NiFe [Pm-3m] was studied in RPBE, where its average DOS within approximately ±0.2 eV of the Fermi level equals 1.598 states/eV per atom, its ⟨v_F⟩ equals 2.709 10⁵ m/s, its spin polarization around the Fermi energy equals -79.18 % and its maximum spin magnetic moment on a single atom equals 2.858 Bohr magnetons. Experimentally, Fe0.5Ni0.5 (alloy, Fm-3m) has an ordered moment of 2.54 μB (single crystal, for Fe, 300 K, disordered, neutron scattering).
Within optB88-vdW, Hf2Pd [#139] is found to have an average DOS within approximately ±0.2 eV of the Fermi level of 0.640 states/eV per atom, a ⟨v_F⟩ of 4.602 10⁵ m/s, a Voigt–Reuss–Hill shear modulus of 57.04 GPa, a VRH Young's modulus of 150.5 GPa, an elastic stiffness coefficient c11 of 224.2 GPa and an elastic stiffness coefficient c12 of 90.81 GPa.